Computed values

[r2SCAN+rVV10] cristobalite-like GeSe2 [I-42d], Co_{Ge}: shortest Co–Se bond length, q = -2 = 2.37 Å, off-centre displacement of the Co atom at charge -2 = 0.01 Å